With LDA on r²SCAN+rVV10 geometries, we obtain for an unsupported 6-cation-layer ZrO<sub>2</sub> (100) slab cleaved from the monoclinic P21/c phase (NH-for-O exchange at a coverage of 2 per 28 Å² on each surface) (remark: not checked against measurements; sensitive to the arrangement of H) an absolute value of the vacuum-level discontinuity across the film of 0.00 eV.

With LDA on r²SCAN+rVV10 geometries, we obtain for an isolated slab with 5 metal-atom layers built from bulk P42/nmc Hf<sub>0.5</sub>Zr<sub>0.5</sub>O<sub>2</sub> in the (101) orientation (Miller indices referred to a 3.6 × 3.6 × 5.2 Å cell, alternating Hf and Zr planes, 5 H<sub>2</sub>O adsorbed per 45 Å² cell on each surface) (remark: not checked against measurements; some molecules are loosely bound and turn easily; sensitive to the arrangement of H) an absolute value of the vacuum-level discontinuity across the film of 0.94 eV.